Simulation summary

rev-vdW-DF2//r²SCAN+rVV10 run on S(ads) on bare p(2×2) Si(100) with buckled Si–Si dimers, 0.85 adsorbates per nm² (remark: the same calculation in r2SCAN+rVV10 missed its lab check) finished: adsorption energy (negative if bound) = -4.81 eV
rev-vdW-DF2 run on N2H4/Ru(10-15) (remark: this method missed its lab check) finished: adsorption energy (negative if bound) = -2.04 eV, formation energy (against NH3(g) and H2(g)) = -0.15 eV
rev-vdW-DF2//r²SCAN+rVV10 run on atomic N adsorbed on α-cristobalite SiO2(101) with 2.4 OSiMe3 and 2.4 OH per nm², coverage 0.61 per nm² (remark: not checked against measurements; one of several forms of this termination; at best metastable, as a reacted form is lower in r2SCAN+rVV10) finished: adsorption energy (negative if bound) = -0.15 eV, adsorption energy (against half a free N2 molecule) = 5.01 eV
RPBE-D3//r²SCAN+rVV10 run on O2/hydroxylated anatase TiO2(001), terminal OH density 4.7 nm⁻², molecular adsorption, coverage 0.78 nm⁻² (remark: not checked against measurements; the real surface's reconstruction is left out) finished: adsorption energy (negative if bound) = -0.11 eV
ωB97M-V//r²SCAN+rVV10 run on W(CO)6 on hydroxylated α-Al2O3(0001) with 15.3 bridging OH per nm², molecular adsorption, coverage 0.73 nm⁻² (remark: not checked against measurements) finished: adsorption energy (negative if bound) = -0.48 eV
r²SCAN+rVV10//rev-vdW-DF2 run on BH2OC(CH3)(CHC(CH3)(O)) adsorbed on Mo(110) (remark: the same calculation in rev-vdW-DF2 missed its lab check) finished: adsorption energy (negative if bound) = -3.85 eV, formation energy (against BH3(g), H2O(g), CH4(g) and H2(g)) = 0.40 eV
HSE06-D3//r²SCAN+rVV10 run on Ta(NtBu)(NEt2)3 adsorbed on amorphous HfO2 with 6.7 OH per nm², molecular adsorption, coverage 0.42 nm⁻² (remark: not checked against measurements; one small patch, and a learned potential made the glass; at best metastable, as a reacted form is lower in r2SCAN+rVV10) finished: adsorption energy (negative if bound) = -1.77 eV
r²SCAN+rVV10 run on SiH2Cl2 adsorbate on OH/NH-terminated β-Si3N4(0001) (6.0 OH nm⁻², 6.0 NH nm⁻²), molecular adsorption, coverage 0.67 nm⁻² (remark: not checked against measurements; the surface is metastable, as it has a lower form) finished: adsorption energy (negative if bound) = -0.42 eV
r²SCAN+rVV10 run on CF2 adsorbed on hydroxylated wurtzite ZnO(0001), with 5.6 bridging OH per nm², coverage 0.92 per nm², intact (remark: not checked against measurements; the slab has an unscreened polarization field; at best metastable, as a reacted form is lower in r2SCAN+rVV10; a bond of the surface opens) finished: adsorption energy (negative if bound) = -2.55 eV
RPBE run on adsorbed H2O2 on clean TiN(100), molecular adsorption, coverage 0.86 nm⁻² (remark: the same calculation in r2SCAN+rVV10 missed its lab check; at best metastable, as a reacted form is lower in r2SCAN+rVV10) finished: adsorption energy (negative if bound) = -0.35 eV